First-principles data

Ni2Si/Si (110), with interfacial Pd / DFT-r2SCAN / specific interface energy γ_i: 0.70 J/m^2
PtSi/Si (110), with interfacial Sn / DFT-r2SCAN / specific interface energy γ_i: 0.74 J/m^2
Sm/6H-SiC (000-1) / DFT-r2SCAN / specific interface energy γ_i: 1.04 J/m^2
Ru on ZnO(0001) / DFT-r2SCAN / specific interface energy γ_i: 2.53 J/m^2
TaSi2 on InGaP2(110) / DFT-r2SCAN / specific interface energy γ_i: 1.46 J/m^2
Be4B/c-BN (110) / DFT-r2SCAN / specific interface energy γ_i: 3.51 J/m^2
NiSb/BeTe (110) / DFT-r2SCAN / specific interface energy γ_i: 0.97 J/m^2
LaZn4/6H-SiC (0001) / DFT-r2SCAN / specific interface energy γ_i: 1.72 J/m^2
NbNi3/CdTe (110) / DFT-r2SCAN / specific interface energy γ_i: 1.06 J/m^2
ScRh/O-terminated diamond (001) / DFT-r2SCAN / specific interface energy γ_i: -5.69 J/m^2
ZrSi/GaAs (001) / DFT-r2SCAN / specific interface energy γ_i: 0.61 J/m^2
RuAl/AlN (000-1) / DFT-r2SCAN / specific interface energy γ_i: 2.79 J/m^2
TaB2/4H-SiC (000-1) / DFT-r2SCAN / specific interface energy γ_i: 1.39 J/m^2
Rh2P on GaN(10-10) / DFT-r2SCAN / specific interface energy γ_i: 1.98 J/m^2
Sr/3C-SiC (110) / DFT-r2SCAN / specific interface energy γ_i: 1.40 J/m^2
TaB2/CdSe (0001) / DFT-r2SCAN / specific interface energy γ_i: 0.97 J/m^2